Calculated properties

Task: estimate the r2SCAN + SOC + a Boltzmann size-effect model result for hexagonal MgAu2Ga in P6_3/mmc (single-crystalline, specularity parameter p = 0, average over crystal orientations) (remark: not checked against measurements; its bulk resistivity comes from a calculation that missed its lab check).
Answer: thin-film resistivity at 295 K and 5 nm thickness 28.5 uOhm cm, thin-film resistivity at 295 K and 10 nm thickness 20.6 uOhm cm, thin-film resistivity at 295 K and 20 nm thickness 16.2 uOhm cm and thin-film resistivity at 295 K and 50 nm thickness 13.5 uOhm cm

Task: estimate the PBEsol + a Boltzmann size-effect model result for tetragonal Sc2RuIn in P4/mmm (single-crystalline, specularity parameter p = 0, average over crystal orientations) (remark: not checked against measurements; its bulk resistivity comes from a calculation that missed its lab check).
Answer: thin-film resistivity at 295 K and 5 nm thickness 34.6 uOhm cm, thin-film resistivity at 295 K and 10 nm thickness 24.6 uOhm cm, thin-film resistivity at 295 K and 20 nm thickness 19.4 uOhm cm and thin-film resistivity at 295 K and 50 nm thickness 16.3 uOhm cm

Q: What does r2SCAN + a Boltzmann size-effect model give for hcp elemental lead in P6_3/mmc (single-crystalline, specularity parameter p = 0, average over crystal orientations) (remark: the phonons aren't converged; the lattice has imaginary phonons at 295 K in one or more functionals)?
A: The thin-film resistivity at 295 K and 5 nm thickness is 35.7 uOhm cm, the thin-film resistivity at 295 K and 10 nm thickness is 31.0 uOhm cm, the thin-film resistivity at 295 K and 20 nm thickness is 28.7 uOhm cm and the thin-film resistivity at 295 K and 50 nm thickness is 27.4 uOhm cm.

Q: What does r2SCAN + a Boltzmann size-effect model give for hexagonal Al5W in P6_322 (J ⟂ [-12-10] within the (10-11) surface plane, single crystal, Fuchs-Sondheimer-type diffuse surfaces with p = 0) (remark: not checked against measurements; its bulk resistivity comes from a calculation that missed its lab check)?
A: The thin-film resistivity at 295 K and 5 nm thickness is 35.6 uOhm cm, the thin-film resistivity at 295 K and 10 nm thickness is 25.1 uOhm cm and the thin-film resistivity at 295 K and 20 nm thickness is 19.1 uOhm cm.

Task: estimate the r2SCAN + a Boltzmann size-effect model result for Au2InGa2 in P63/mmc ((0001) top surface, current along [11-20], single crystal with fully diffuse surfaces) (remark: not checked against measurements; its bulk resistivity comes from a calculation that missed its lab check).
Answer: thin-film resistivity at 295 K and 5 nm thickness 18.3 uOhm cm, thin-film resistivity at 295 K and 10 nm thickness 13.9 uOhm cm and thin-film resistivity at 295 K and 20 nm thickness 11.6 uOhm cm

Task: estimate the PBEsol + a Boltzmann size-effect model result for Cu3Au-type HfIr3 (single-crystalline, specularity parameter p = 0, average over crystal orientations) (remark: not checked against measurements; its bulk resistivity comes from a calculation that missed its lab check).
Answer: thin-film resistivity at 295 K and 5 nm thickness 18.8 uOhm cm, thin-film resistivity at 295 K and 10 nm thickness 14.9 uOhm cm, thin-film resistivity at 295 K and 20 nm thickness 12.8 uOhm cm and thin-film resistivity at 295 K and 50 nm thickness 11.4 uOhm cm

Q: What does r2SCAN + a Boltzmann size-effect model give for 4H hexagonal metallic silver (J ⟂ [11-20] within the (0001) surface plane, single crystal, Fuchs-Sondheimer-type diffuse surfaces with p = 0)?
A: The thin-film resistivity at 295 K and 5 nm thickness is 8.02 uOhm cm, the thin-film resistivity at 295 K and 10 nm thickness is 5.34 uOhm cm and the thin-film resistivity at 295 K and 20 nm thickness is 3.80 uOhm cm.

Task: estimate the RPBE + a Boltzmann size-effect model result for orthorhombic scandium digermanide in Cmcm (single-crystalline, specularity parameter p = 0, average over crystal orientations) (remark: not checked against measurements; its bulk resistivity comes from a calculation that missed its lab check).
Answer: thin-film resistivity at 295 K and 5 nm thickness 35.1 uOhm cm, thin-film resistivity at 295 K and 10 nm thickness 28.1 uOhm cm, thin-film resistivity at 295 K and 20 nm thickness 24.6 uOhm cm and thin-film resistivity at 295 K and 50 nm thickness 22.6 uOhm cm

Task: estimate the r2SCAN + a Boltzmann size-effect model result for orthorhombic MgNiGe in Pnma ((111)-oriented single crystal, current direction [1-10], completely diffuse boundary scattering at the surfaces) (remark: not checked against measurements; its bulk resistivity comes from a calculation that missed its lab check).
Answer: thin-film resistivity at 295 K and 5 nm thickness 46.7 uOhm cm, thin-film resistivity at 295 K and 10 nm thickness 36.6 uOhm cm and thin-film resistivity at 295 K and 20 nm thickness 31.0 uOhm cm

Q: What does r2SCAN + a Boltzmann size-effect model give for B31 rhodium monosilicide ((100)-oriented single crystal, current direction [010], completely diffuse boundary scattering at the surfaces) (remark: not checked against measurements; its bulk resistivity comes from a calculation that missed its lab check)?
A: The thin-film resistivity at 295 K and 5 nm thickness is 30.4 uOhm cm, the thin-film resistivity at 295 K and 10 nm thickness is 26.8 uOhm cm and the thin-film resistivity at 295 K and 20 nm thickness is 25.2 uOhm cm.

Task: estimate the r2SCAN + a Boltzmann size-effect model result for B2 MgAg in Pm-3m (J ⟂ [100] within the (001) surface plane, single crystal, Fuchs-Sondheimer-type diffuse surfaces with p = 0) (remark: not checked against measurements; its bulk resistivity comes from a calculation that missed its lab check).
Answer: thin-film resistivity at 295 K and 5 nm thickness 11.6 uOhm cm, thin-film resistivity at 295 K and 10 nm thickness 7.89 uOhm cm and thin-film resistivity at 295 K and 20 nm thickness 5.85 uOhm cm

Task: estimate the r2SCAN + a Boltzmann size-effect model result for hexagonal CaPd5 in P6/mmm (single-crystalline, specularity parameter p = 0, average over crystal orientations) (remark: not checked against measurements; its bulk resistivity comes from a calculation that missed its lab check).
Answer: thin-film resistivity at 295 K and 5 nm thickness 31.1 uOhm cm, thin-film resistivity at 295 K and 10 nm thickness 25.5 uOhm cm, thin-film resistivity at 295 K and 20 nm thickness 22.6 uOhm cm and thin-film resistivity at 295 K and 50 nm thickness 21.0 uOhm cm